First-principles data

ordered Ti1.5Hf1.5C2 (P3m1), on the lattice of Ti3V3C4 | optPBE-vdW | calculated bandgap 0.0 eV